compound, space group, case, theory, remark, result
amorphous InGaZnO4 of low density (5.24 g/cm³), -, "O atom (bonded to 1 Ga and 2 Zn at 1.83 to 1.97 Å), defect-free, quenched sample 6", r2SCAN with semicore states, such values missed their lab check; a learned potential made the glass, quadrupole coupling C_Q of ¹⁷O 5.19 MHz
4H-SiC, -, "Sb substituting for Si (Sb_Si), 4H, hexagonal silicon site, +1 charge state, defect density 1e20 cm⁻³, electron-phonon scattering neglected, isotropic average", r2SCAN + T-matrix and Boltzmann transport, this method missed its lab check on dopants that give free carriers; the defect's scattering is probably a little low, reduction of the lattice thermal conductivity at 300 K 61 %; added thermal resistivity at 300 K 3.7 m K/kW
an isolated pair of neutral Fe and Br atoms, -, "lowest electronic state found, relative to the separate atoms", scalar-relativistic r2SCAN, not checked against measurements, interaction energy (0.6 Å apart) 826.4 eV; interaction energy (0.7 Å apart) 485.9 eV; interaction energy (0.8 Å apart) 290.2 eV; interaction energy (0.9 Å apart) 173.9 eV; interaction energy (1 Å apart) 105.8 eV; interaction energy (1.1 Å apart) 66.04 eV
bare α-MoO3(010), -, 1.29 nm² cell, HSE06//r2SCAN+rVV10, the slab may be too thin, highest occupied level of the slab's upper half (relative to vacuum) -9.62 eV; lowest unoccupied level of the slab's upper half (relative to vacuum) -6.35 eV
P substituting for Mo at the (103)[010] symmetric tilt grain boundary in C11b MoSi2, -, "substituting on the most open Mo site, one solute atom per 0.99 nm²", r²SCAN, not checked against measurements, segregation energy from a substitutional site in bulk MoSi2 (negative if bound) -1.49 eV
process RhOI(g) + e⁻ → RhO(g) + I⁺(g) + 2e⁻, -, -, ωB97M-V//ωB97X-D3(BJ), "not checked against measurements; includes a large, rough spin-orbit shift", thermochemical threshold energy at 0 K 12.44 eV
Ni2Al3, "P-3m1, No. 164", paired Ni and Al vacancies, r²SCAN, not checked against measurements; a lower path may exist, migration volume (along c) -2.0 Å³; Vineyard attempt frequency (along c) 100 THz; magnitude of the saddle's imaginary frequency (along c) 3.0 THz
reaction CHFClBr(g) + e⁻ → CHFBr⁺(g) + Cl⁻(g) + e⁻, -, -, ωB97M-V//ωB97X-D3(BJ), not checked against measurements, thermochemical threshold energy at 0 K 8.13 eV
amorphous In-Ga oxide (In:Ga = 1:5), -, "In atom (bonded to 5 O; 3.87 Å from the defect) at an O vacancy (charge 0; the missing O was bonded to 4 Ga; nearest metals Ga at 1.3 Å, Ga at 1.6 Å, Ga at 2.3 Å, Ga at 2.3 Å and Ga at 3.4 Å)", LAK on r2SCAN geometries, "such values missed their lab check, which had only other elements; a learned potential made the glass", quadrupole coupling C_Q of ¹¹⁵In 422 MHz
amorphous In-Ga-Zn oxide (In:Ga:Zn = 3:2:1), -, "O atom (neighbours Ga at 1.80 Å (which has 3 O), Ga at 1.88 Å (5 O), Zn at 2.05 Å (4 O); 1.83 Å from the defect) at an O vacancy (charge +1; the missing O was bonded to 1 In, 1 Ga and 1 Zn; nearest metals Zn at 2.1 Å, In at 2.4 Å, Ga at 2.4 Å, Ga at 2.6 Å and Zn at 3.2 Å)", HSE06 on r2SCAN geometries, a learned potential made the glass; this form is never the stable one in HSE06, net s spin on the atom (in its PAW sphere) 0.005 electrons; net p spin on the atom (in its PAW sphere) 0.060 electrons
"amorphous multicomponent oxide with In, Ga and Zn cations in a mole ratio of 1:3:6", -, "interstitial H (charge 0; as H on metal; nearest metals Ga at 1.8 Å, Ga at 2.5 Å, Zn at 2.7 Å, Zn at 3.1 Å and Zn at 3.3 Å)", LAK on r2SCAN geometries, not checked against measurements; a learned potential made the glass; this form is never the stable one in HSE06, "standard deviation of the whole ESR pattern from In, Ga and H hyperfine splittings 19.5 mT; standard deviation of the whole ESR pattern from In, Ga and H hyperfine splittings (without the nucleus that adds most) 11.9 mT; participation ratio of the spin (as a share of a cell of about 150 atoms) 0.046"
V_O–N complex near the a-HfO2/a-In2O3 interface, -, "a-HfO2 side of interface 1, d = 1.0 Å", HSE, one site in one model; a metastable level; this method missed its lab check, transition level above valence band of amorphous In2O3 (+1/0) 1.74 eV; transition level above valence band of amorphous In2O3 (0/-1) 1.53 eV